* zinc-blende AlP [F-43m], Sb on Al's site, charge +2: r²SCAN Sb–P distance to the 4 nearest P neighbors 2.51 Å, k_stretch(Sb–P) for the 4 nearest P atoms 7.0 eV/Å²